Calculated properties

Within r²SCAN on HSE06 geometries, an Al substitutional on Si next to an Al substitutional on Si in α-quartz SiO2 (#154) (charge -1, spin 1/2, about C1 symmetry, nucleus: O with 1 Si at 1.58 Å and 1 Al at 1.71 Å, 2.67 Å from the atom with the most spin) is found to have a ¹⁷O quadrupole coupling constant of -3.03 MHz and a net unpaired spin inside the atomic Voronoi polyhedron of 0.066 electrons.
A Mg substitutional on Hf next to an O monovacancy in monoclinic HfO2 (#14) (charge +1, spin 1/2, on the O site with 3 Hf at a mean 2.08 Å, about C1 symmetry, nucleus: O with 3 Hf at 2.04 to 2.17 Å, 2.58 Å from the atom with the most spin) was studied in hybrid DFT (HSE06) (remark: this charge is never the stable one; the sign means little, as η is near 1), where its ¹⁷O quadrupole coupling constant equals 1.52 MHz and its nuclear quadrupole coupling asymmetry η equals 0.93.